Simulation summary

orthorhombic Ca6AgGa5 (Cmmm)
functional: r2SCAN
ε_2 at 3 eV excluding the intraband (Drude) term: 7.4
ε_2 at 5 eV excluding the intraband (Drude) term: 4.8

C16H11Cl2NO4 (P-1)
functional: r²SCAN+rVV10
theoretical smallest direct gap: 2.94 eV